Computed values

elementary step CCHOH* + O* → CCHO* + OH* on Ru(0001)
functional: r2SCAN+rVV10//rev-vdW-DF2
remark: the same calculation in rev-vdW-DF2 missed its lab check; the top lies below the separated reactants or products
activation energy relative to the separately adsorbed reactants: 0.53 eV

reaction Rh(hfac)(CO)2* + O* → Rh(hfac)(CO)* + CO2* on Rh(111), hfac: hexafluoroacetylacetonate
functional: r2SCAN+rVV10//rev-vdW-DF2
remark: the same calculation in rev-vdW-DF2 missed its lab check; the saddle is only one stage's, and another may be higher; DFT didn't follow the whole path; the slab's lower magnetic state isn't used
activation energy relative to the separately adsorbed reactants: 1.46 eV

elementary step CH2CCH2* + O* → CH2CCH* + OH* on Ir(211)
functional: rev-vdW-DF2
remark: this method missed its lab check
activation energy relative to the separately adsorbed reactants: 1.77 eV

the reaction CH3OH* + Br* → CH3O* + HBr* on Mo(111)
functional: RPBE//rev-vdW-DF2
remark: the top lies below the separated reactants or products
activation energy relative to the separately adsorbed reactants: 1.37 eV